Compound	Space group	System	Theory	Remark	Result
BaO$_{3}$Tl	Pm-3m, no. 221	-	LDA	-	bulk modulus 123 GPa
BiGeLiSe$_{3}$	P3m1, no. 156	-	MACE-MPA-0 (machine-learned potential)	-	bulk modulus 36 GPa
Ge$_{2}$NiPdPt$_{2}$	P3m1, no. 156	-	r²SCAN	-	cell volume per atom 15.1 Å^3/atom
YCo2NiGa4	R-3m	-1.5% uniaxial strain along [0001], other dimensions held	HSE	-	D(E) averaged from about 0.2 eV below to about 0.2 eV above E$_{F}$ 0.368 states/eV per atom; total energy per atom referenced to zero strain 1.861 meV per atom; σ$_{uniaxial}$ (tensile > 0) -2.643 GPa
H$_{2}$La$_{2}$STe	P-3m1, no. 164	-	GGA-PBEsol	-	bulk modulus 76 GPa
N$_{8}$Nb$_{3}$Ta$_{5}$	Amm2, no. 38	-	GGA-PBEsol	-	θ$_{D}$^el 629.7 K
CdPb$_{3}$SSe$_{3}$	Amm2, no. 38	Pm order	M06	-	calculated E$_{gap}$ 1.22 eV
C$_{4}$H$_{12}$Br$_{6}$O$_{4}$Ta$_{2}$	P-1, no. 2	at 1 GPa	r²SCAN+D3(BJ)-ATM+SOC	doubtful	CBM effective mass 6.97 mₑ